Calculated properties

C4H6Cl10Ge4 (space group P-1), [010] axis strained uniaxially by +1% by rVV10 → atomic volume 19 Å³/atom
ZrNb2WSe8 (space group Pmm2) by r2SCAN+D3(BJ) → near-Fermi-level density of states (DOS, window half-width ≈ 0.4 eV) 0.525 states/eV per atom